Computed values

With HSE06-D3(BJ)//r²SCAN+rVV10, we obtain for the etch step (*O)2(*SiCl)SiCl + HCl(g) → (*O)2SiCl2 + *SiHCl (HCl breaking the Si-Si dimer bond; O inserted in two of its back bonds) on (2×1)-reconstructed Si(100) carrying one Cl on every dimer atom (1.18 nm² slab cell) (remark: r2SCAN+rVV10 missed its lab check on barriers) an intrinsic activation energy (relative to the adsorbed reactant) of 1.92 eV, a transition-state energy vs. reactants at infinite separation of 1.76 eV, a reverse activation barrier, Ea,rev of 2.41 eV and a highest overall barrier between any state and a later state on the energy profile of 1.92 eV. Calculations on the OH⁻-induced splitting of the Si–N bond of the water-solvated silicon nitride cluster Si(NH2)2(OH)-NHSiH3 (1 M etchant, 3 more waters treated explicitly, associative channel) with ωB97M-V/SMD//B3LYP-D4 (remark: this method missed its lab check; ωB97M-V's Si-N barriers are far below those from measured etch rates) yield a ΔG‡(25 °C, largest rise from reactants or any earlier minimum) of 59.1 kJ/mol, a common logarithm of the transition-state theory (TST) rate per bond per second in 1 molar etchant at 25 °C of 2.4 and a log10 k_Eyring (second order, per bond, k in L mol⁻¹ s⁻¹, dilute limit, 25 °C) of 3.0.